formula & symmetry & case & method & remark & result \\
\hline
Pb$_{2}$Fe$_{2}$OS$_{2}$F$_{2}$ & I4/mmm, #139 & - & BEEF-vdW & - & DOS near E$_{F}$ (about ±0.2 eV) 0.328 states/eV per atom; spin polarization ratio near the Fermi energy -68.31 %; max. atomic spin moment m$_{s}$ 3.440 μB \\
Fr2NaGaCl5F & I4mm & +5.4% shear strain between [110] and [001] & DFT-r2SCAN & - & energy relative to the unstrained structure 4.312 meV per atom; shear stress σ$_{s}$ 0.964 GPa \\
Mo$_{3}$Ge$_{2}$Sn & P3m1, #156 & - & DFT-PBEsol & - & cell volume per atom 20.0 Å3/atom \\
Zr$_{6}$PdIn & Pm$\bar{3}$, #200 & - & DFT (LDA) & - & DOS near E$_{F}$ (about ±0.2 eV) 1.117 states/eV per atom \\
ordered Si$_{0.5}$Sn$_{0.5}$ & P6$_{3}$mc, #186 & -1% (0001) biaxial strain & DFT-r2SCAN & - & cell volume per atom 26.8 Å3/atom \\
ordered Hg$_{0.75}$Zn$_{0.25}$S$_{0.25}$Te$_{0.75}$ & R3m, #160 & +2.4% (11$\bar{2}$0) biaxial strain & Stillinger-Weber (force field) & - & energy relative to the unstrained structure 7.917 meV per atom; average in-plane stress (σ$_{xx}$ + σ$_{yy}$)/2 (tensile > 0) 1.762 GPa \\
CaCo$_{2}$SiSb & I4mm, #107 & -1.2% (001) biaxial strain & rMS-RPBEl & - & theoretical energy band gap 0.00 eV \\
Ta3CrRu4 & Im-3m & - & PET-OMat-S (machine-learned potential) & - & speed of sound (longitudinal, polycrystalline) 4.678 km s⁻¹; speed of sound (shear waves, polycrystal) 1.950 km s⁻¹; Debye temperature derived from elastic moduli 263.7 K \\
As4SOSe4 & Cm & - & r²SCAN+D3(BJ) & doubtful: the cell and its end members may not have kept one structure & energy relative to the composition-weighted average of As$_{2}$SSe$_{2}$ and As$_{2}$OSe$_{2}$ in their C2/m forms 24.76 meV per atom \\
AgCu$_{2}$SbS$_{4}$ & I$\bar{4}$2m, #121 & - & DFT-PBEsol & without LO-TO splitting & highest optical phonon frequency at Γ 316 cm⁻¹ \\
WPtRh & P4/nmm, #129 & - & PET-OMat-S (machine-learned potential) & - & elastic stiffness constant C$_{44}$ 93.09 GPa; Poisson's ratio from the Hill-averaged bulk and shear moduli 0.322; speed of sound (longitudinal, polycrystalline) 4.636 km s⁻¹; speed of sound (shear waves, polycrystal) 2.375 km s⁻¹; Debye temperature derived from elastic moduli 319.2 K \\
SiS & Cmc2$_{1}$, #36 & - & rVV10 & - & lowest zone-center optical phonon frequency (negative if imaginary) 33.09 cm⁻¹ \\